Calculated properties

WC gives the (100) surface of HfGeO4 (space group P-421m) (4.6 Å film) (remark: doubtful: it includes the strain energy of another functional's geometry) a surface energy of 1.1 J/m2. DFT (LDA) gives Rb4Hg2O (space group C2/m) a density of states within about 0.2 eV of the Fermi level of 0.372 states/eV per atom. WC gives a LiRbO(010) slab (space group Pnma) (8.7-Å-thick slab) an ionization energy of 2.4 eV. DFT-HSE06 predicts that a neutral Ge interstitial in SnGe<sub>5</sub>Si<sub>8</sub> (space group R3m) (42-atom simulation cell, with respect to the elemental phases) (remark: doubtful: it includes the strain energy of another functional's geometry) has a defect formation energy of 3.3 eV. rVV10 gives a freestanding sheet of PdSe<sub>6</sub>I<sub>2</sub> (space group P-1) (layer count 4) an electron affinity of 5.0 eV. BLYP predicts that Pb substituting for Cu in chalcopyrite InCuTe<sub>2</sub> (substituted fraction x = 1/8) (remark: doubtful: it includes the strain energy of another functional's geometry) has a substitution energy of 0.3 eV. DFT-PBEsol gives N substituting for B (next to 5 B and 1 C) in B<sub>13</sub>C<sub>2</sub> (space group R-3m) (substituted fraction x = 1/52) a substitution energy of 0.1 eV. DFT-r2SCAN gives the (100) surface of MgCd4Se5 (space group I-4) (4.8 Å film) an electron affinity of 4.3 eV. DFT-r2SCAN predicts that YNpSb2 (space group P4/mmm) has a density of states within about 0.4 eV of the Fermi level of 0.270 states/eV per atom, a spin polarisation near the Fermi level of 62.36 %, a largest spin moment on one atom of 3.760 μB and an energy of mixing from NpSb and YSb in the Fm-3m structure of -68.08 meV/atom. HSE12s gives Ga<sub>2</sub>CuPtCa (space group I-4m2) a density of states within about 0.4 eV of the Fermi level of 0.391 states/eV per atom. r2SCAN+SOC predicts that a neutral vacancy on the Sc sublattice (next to 4 As and 2 Se) in Sc<sub>5</sub>As<sub>4</sub>Se (space group I4/m) (30-atom supercell) has a density of states within about 0.4 eV of the Fermi level of 0.139 states/eV per atom. DFT-HSE06 gives a slab cut parallel to the (100) plane of NiPt<sub>2</sub>W (~10 Å thick ({110} of the parent tetragonal lattice)) a work function of 5.4 eV. DFT-HSE06 predicts that the (101) surface of Mg2TiAu3 (space group P4/mmm) (12.1 Å film) has a computed band gap of 0.0 eV. rVV10 predicts that 1T-VS<sub>2</sub> has a net moment of 0.2 μB/atom. DFT-r2SCAN predicts that a GaBa<sub>4</sub>O(110) slab (space group Pmn2<sub>1</sub>) (12.4-Å-thick slab) has a density of states within about 0.2 eV of the Fermi level of 0.858 states/eV per atom. AM05 gives C substituting for N in TiZrN (space group Pmmn) (substituted fraction x = 1/8) a density of states within about 0.4 eV of the Fermi level of 0.704 states/eV per atom.